Calculated properties

We ran DFT-r2SCAN on a single O$_{2}$ molecule in an interstitial position in amorphous InGaZnO$_{4}$ (at a site beside a void where it rests at charge 0 as a triplet O2 molecule, with O bonded to Zn at 2.47 Å, and O bonded to In at 2.52 Å, In at 2.59 Å, Fermi level at the conduction band minimum, against O2 gas) (remark: a learned potential made the glass; not checked against measurements, and a related check on crystals missed; without dispersion; one site in one model) and found that its formation energy (charge 0) is 0.78 eV, its formation energy (charge -1) is 0.10 eV and its formation energy (charge -2) is -0.25 eV.
We ran r2SCAN on r2SCAN+rVV10 geometries on a C atom (in CH3AlCl; bonded to 3 H and Al) of reacted AlMe2Cl (split into CH3AlCl (on Mo and O) and CH3 (on Mo)) on Mo(110) surface with a 1/2 ML (2×1) oxygen overlayer in threefold sites (surface coverage 0.89 nm⁻²) (remark: other products may be lower; the hole is probably overscreened in this small cell) and found that its Bader charge of C (with the core hole, counting its charge) is -1.36 e and its adsorbate's gain of Bader electrons with the core hole (which overstates the charge transfer) is 0.31.
When an isolated pair of neutral P and Rb atoms (lowest electronic state found, head-on collision, by centre-of-mass energy) is calculated with scalar-relativistic MP2 (remark: not checked against measurements), the distance of closest approach (at 1000 eV) is 0.521 Å and the distance of closest approach (at 3000 eV) is 0.343 Å.
When [Si(O)(OH)$_{2}$(OSiH$_{3}$)]⁻ + H$_{2}$O → [Si(O)(OH)$_{3}$]⁻ + SiH$_{3}$(OH) (in water) (1 M in pure H2O, no dissociation, no explicit solvent waters) is calculated with LC-ωPBE-D3(BJ)/SMD//B3LYP-D4 (remark: checked against only a few measurements), the Gibbs energy of reaction at 25 °C is 8.0 kJ/mol.
We ran ωB97M-V//ωB97X-D3(BJ) on the gas-phase dissociation GaH2(OMe)⁻ → GaH2⁻ + OCH3 (remark: not checked against measurements) and found that its dissociation energy at 0 K is 2.98 eV.
We ran rev-vdW-DF2 on the SiH$_{2}$Cl/Ir(111) adsorption system (remark: this method missed its lab check) and found that its formation energy (against SiH4(g), HCl(g) and H2(g)) is -2.39 eV.
When the first transition state in the aqueous oxidation of the Ge-Ge bond of Ge(GeH3)(SiH3)(OH)-GeH3 (a cluster model of SiGe) by H2O2 (3 further explicit waters, etchant at 1 mol/L, multistep oxidation; at this point: Ge-O forms and 3 H transfers) is calculated with B3LYP-D4/C-PCM, the Ge-Ge distance (bond to the leaving group) is 2.436 Å, the magnitude of the imaginary frequency is 401 cm-1, the Ge-O distance (forming bond) is 2.492 Å and the angle between the forming bond and the bond to the leaving group is 83 degrees.
When the CH$_{2}$NC/W(110) adsorption system is calculated with rev-vdW-DF2 (remark: this method missed its lab check), the formation energy (against CH4(g), NH3(g) and H2(g)) is 1.73 eV.